Calculated properties

Calculations on monoclinic TlAsO3 (No. 4) with r2SCAN yield a net spin moment of 0.00 μB/atom.
With r2SCAN, we obtain for tetragonal Au2GeMoO6 (No. 81) a ρ of 7.79 g/cc, an energy above the convex hull of competing phases of 122 meV atom⁻¹, an E_coh of 4.61 eV per atom and an electronic DOS g(E_F) of 0.14 per eV per atom.
With r2SCAN, we obtain for triclinic Cu2GeO5 (No. 2) an energy above the convex hull of competing phases of 69 meV atom⁻¹ and an E_coh of 4.24 eV per atom.
With r2SCAN+U, we obtain for monoclinic Cu4FeTiO6 (No. 8) a ρ of 5.47 g/cc and an energy above the convex hull of competing phases of 39 meV atom⁻¹.
With r2SCAN, we obtain for BaMnGe (P4/nmm) a ρ of 5.44 g/cc, an energy above the convex hull of competing phases of -53 meV atom⁻¹, an E_coh of 3.59 eV per atom and an electronic DOS g(E_F) of 0.10 per eV per atom.
With r2SCAN, we obtain for the (221) surface of A15 Nb3Al (Pm-3n) a workfunction of 3.90 eV.
With PBEsol+DMFT at 600 K with a fixed double counting, paramagnetic, we obtain for Ta2Mn3Fe (P63/mmc) (double counting: fixed, bands: pbesol, kelvin: 600) a DMFT gap in the paramagnetic phase of 0.0 eV, a m*/m_DFT from DMFT of 1.66, a Sommerfeld coefficient γ per formula unit from DMFT of 40.8 mJ/(mol K²), a max. long-lived local moment m_z (DMFT, PM phase) of 0.74 μB and a largest equal-time local moment along one axis in DMFT of 2.17 μB.
Calculations on orthorhombic manganese silicon nitride (MnSiN2) (No. 33) with r2SCAN yield an enthalpy of formation of -1.04 eV per atom.
Calculations on tetragonal Mn3AgAsTe2 (No. 129) with r2SCAN+rVV10 yield a V/N of 24.4 Å^3/atom.
Calculations on the (001) surface of NbMoFeRu3ZnSn (P4/nmm) with PBEsol yield an E_surf of 2.39 J m⁻².
With r2SCAN, we obtain for orthorhombic Ca2Cu2O5 (No. 33) a V/N of 12.8 Å^3/atom.
Calculations on VW (Fd-3m) with r2SCAN yield a V/N of 14.6 Å^3/atom.